1. gaseous TeO2⁻, doublet, anion of: tellurium dioxide: ωB97X-D3(BJ) centre-to-ligand Te–O distance 1.831 Å, O-Te-O bond angle 109 degrees
2. gaseous Te(OiPr)2: PBE0-D3(BJ) interatomic distance between the central tellurium atom and the oxygen atom of the ligand 1.943 Å, q(Te) of the central atom, IAO 0.83 e, QTAIM charge on the central Te 1.12 e
3. gaseous TeO3⁺, doublet, cation of: tellurium trioxide: ωB97X-D3(BJ) centre-to-ligand Te–O distance 1.901 Å, narrowest O–Te–O angle 95 degrees, maximum bond angle θ(O-Te-O) 99 degrees